Computed values

Compound & Symmetry & Case & Method & Remark & Substitution energy E$_{sub}$ [eV] \\
\hline
V$_2$MoIr & Fm$\bar{3}$m & Sn$_{V}$, 1 in every 16 substituted & HSE06 & - & 0.6 \\
SrLa2Ag & P4mm & Ba substituting for Sr, 1 in 8 & r2SCAN+SOC & - & 0.1 \\
Cd$_2$ZnSe$_3$ & Imm2 & As$_{Se}$ (next to 2 Cd and 2 Zn), 1 in every 15 substituted & PBEsol & - & 2.0 \\
pyrochlore In$_2$Ge$_2$O$_7$ & - & Li$_{Ge}$, 1 in every 8 substituted & PBEsol & - & 6.1 \\
A15 Ta$_3$Sn & - & Be$_{Sn}$, 1 in every 8 substituted & PBEsol & - & 1.3 \\
ordered SnS$_{0.5}$SeTe$_{0.5}$ & C2/m & Cl$_{Te}$, 1 in every 4 substituted & PET-OMat-S+D3(BJ) (machine-learned potential) & - & -1.4 \\
Ti$_3$SiO & Cmcm & Ge$_{Si}$, 1 in every 6 substituted & r2SCAN & - & 0.3 \\
LaCo2 & P6/mmm & Lu substituting for La, 1 in 8 & optB88-vdW & doubtful: it includes the strain energy of another functional's geometry & -0.3 \\
Tl$_3$SCl & C2/m & Ca$_{Tl}$ (next to 3 S), 1 in every 18 substituted & rVV10 & - & -2.0 \\
rock salt InAs & - & W$_{In}$, 1 in every 16 substituted & PBEsol & doubtful & 0.9 \\
Si$_3$C & P$\bar{6}$m2 & N$_{C}$, 1 in every 8 substituted & r2SCAN & - & 0.1 \\
roquesite (CuInS$_2$) & - & Ir$_{Cu}$, 1 in every 8 substituted & r2SCAN+D3(BJ) & doubtful: it includes the strain energy of another functional's geometry & 2.9 \\
A15 Ta$_3$Au & - & Hf$_{Ta}$, 1 in every 24 substituted & HSE06 & doubtful: it includes the strain energy of another functional's geometry & -0.3 \\
ordered Mg$_{0.5}$Cd$_{0.5}$S & P$\bar{4}$m2 & Zn$_{Mg}$, 1 in every 8 substituted & PBEsol & - & 1.3 \\
V$_6$RhCu & Pm$\bar{3}$ & Fe$_{Rh}$, 1 in every 4 substituted & PBEsol & - & 0.4 \\
Au3O4 & P21/c & Ag substituting for Au (site 2 of 2), 1 in 12 & r2SCAN & - & -0.7 \\
FeCo$_2$Ga & Fm$\bar{3}$m & Ge$_{Ga}$, 1 in every 8 substituted & PBEsol & - & 0.0 \\
monoclinic Cu2HgSnSSe3 & #8 & As on the Se site (As_Se) (site 1 of 2), substituted fraction x = 1/12 & LDA & doubtful: it includes the strain energy of another functional's geometry & 0.8 \\
Cu$_2$HgGeSe$_2$Te$_2$ & C2 & Au$_{Hg}$, 1 in every 4 substituted & r2SCAN & - & 0.5 \\
Nb$_5$CrCN$_5$ & Pm & Ti$_{Nb}$ (site 2 of 5), 1 in every 10 substituted & r2SCAN+rVV10 & not the ground state & -1.3 \\
TiAl2 & Cmmm & In substituting for Ti, 1 in 12 & r2SCAN & - & 2.7 \\
Sc4AgCu & P4/mmm & Cd substituting for Cu, 1 in 4 & GAM & doubtful: it includes the strain energy of another functional's geometry & 0.2 \\
ordered GeS$_{0.125}$Se$_{0.375}$Te$_{0.5}$ & Pm & As$_{Te}$ (site 4 of 4), 1 in every 8 substituted & LDA & doubtful: it includes the strain energy of another functional's geometry & 0.4 \\
Sc$_4$BiSb$_2$ & I$\bar{4}$2d & Cd$_{Sb}$, 1 in every 8 substituted & PBEsol & - & 1.9 \\
Hf$_3$WAl$_8$ & R3m & Zn$_{Al}$ (site 2 of 4), 1 in every 32 substituted & PBEsol & - & -0.3 \\
Nb3Al5 & P4/mmm & Ga substituting for Al (next to 6 Al and 6 Nb), 1 in 20 & r2SCAN-L & doubtful: it includes the strain energy of another functional's geometry & 0.2 \\
MgIr$_2$In & Fm$\bar{3}$m & Ca$_{Mg}$, 1 in every 8 substituted & HSE06 & - & 1.1 \\
ZrIrNiAl & F$\bar{4}$3m & Tl$_{Al}$, 1 in every 8 substituted & PET-OMat-S (machine-learned potential) & - & 2.1 \\
Sc$_4$BBi$_2$ & I4/mmm & Sb$_{Bi}$, 1 in every 10 substituted & SevenNet-l3i5 (machine-learned potential) & - & -0.6 \\
Sc$_2$SbSe & P$\bar{6}$m2 & Sn$_{Sb}$, 1 in every 12 substituted & PBEsol & - & 0.9 \\
PtAg$_3$ & Pm$\bar{3}$m & Cu$_{Pt}$, 1 in every 8 substituted & PBEsol & - & 0.1 \\
D03 Fe$_3$Ga & Fm$\bar{3}$m & Hg$_{Ga}$, 1 in every 8 substituted & r2SCAN+rVV10 & - & 1.8 \\